Simulation summary

Ag2BaS2SiTe2 in C2, monoclinic was studied in r2SCAN-L, where its mean electron mass equals 0.52 electron masses. ordered W0.5Mo0.5S1.5Se0.5 in C2/m, monoclinic was studied in rVV10 (remark: doubtful), where its mean electron mass equals 0.60 electron masses. Pt3S8Sn in P-3m1, trigonal was studied in r2SCAN+D3(BJ), where its mean electron mass equals 0.45 electron masses. Br4PtTl2 in P4/mmm, tetragonal was studied in r²SCAN, where its mean electron mass equals 0.63 electron masses. InN6Sc2Y3 in Pmm2, orthorhombic was studied in HSEsol (remark: doubtful), where its mean electron mass equals 0.28 electron masses. Within rVV10, a two-dimensional (2D) nanosheet of CrF6Ge2 in P-1, triclinic (2-layer) is found to have a mean electron mass of 4.07 electron masses. Within mBJ, AsBa2Na3Sb2Sr in Amm2, orthorhombic is found to have a mean electron mass of 0.44 electron masses. BiMg2N4Sb in Pmn21, orthorhombic was studied in mBJ, where its mean electron mass equals 0.55 electron masses. Within PBEsol, ordered Cd0.5Zn0.5SiAs2 in I-4, tetragonal is found to have a mean electron mass of 0.07 electron masses. BeMgSe2 in I-42d, tetragonal was studied in LDA, where its mean electron mass equals 0.24 electron masses. Within optB88-vdW, a sheet of NbSeSI2 in P-1 (1 layer) is found to have a mean electron mass of 0.96 electron masses. A two-dimensional (2D) nanosheet of H3NaO2 in Pbca, orthorhombic (2-layer) was studied in r2SCAN+D3(BJ)-ATM, where its mean electron mass equals 0.64 electron masses. Within r²SCAN, CaClNSr in R3m, rhombohedral is found to have a mean electron mass of 0.57 electron masses. ordered Sc0.2In0.6Ga0.2N in R3m, rhombohedral was studied in PBEsol, where its mean electron mass equals 0.10 electron masses. Within MVS, a sheet of In3GaTeSe3 in Pm (2 layers) is found to have a mean electron mass of 0.49 electron masses. Within r²SCAN, BiCsHIn in P3m1, trigonal (remark: doubtful: the gap is so narrow that the bands may be inverted) is found to have a mean electron mass of 0.03 electron masses. Within TASK, ordered PbSnSe1.5Te0.5 in Amm2, orthorhombic is found to have a mean electron mass of 0.24 electron masses. CsGaHg2Te4 in I222, orthorhombic was studied in rMS-RPBEl, where its mean electron mass equals 0.27 electron masses. Within TASK, O2Zr in Pbcn, orthorhombic is found to have a mean electron mass of 1.60 electron masses. Within PBEsol, CsSeTeTi in Cc, monoclinic (remark: doubtful: the gap is so narrow that the bands may be inverted) is found to have a mean electron mass of 1.64 electron masses. Within r2SCAN+rVV10, a sheet of MnPd2O6 in P-31m (1 layer) is found to have a mean electron mass of 1.10 electron masses. Within PBEsol, AlGa5N5P in P1, triclinic is found to have a mean electron mass of 0.16 electron masses. ordered Ga0.6Al0.4P0.8Sb0.2 in Imm2, orthorhombic was studied in PBEsol, where its mean electron mass equals 0.19 electron masses. Within LDA, Al2Ga6TeS5Se2 in Cm (remark: doubtful) is found to have a mean electron mass of 0.48 electron masses.